Calculated properties

r²SCAN gives LiMg4MnTi18N24 in #71 a volume per atom of 9.5 Å³ per atom.